ZnCrF5 in C2/c was studied in r2SCAN+DMFT at 600 K, where its magnetic-ion contribution to the states at the poorer edge of that gap equals 91 %.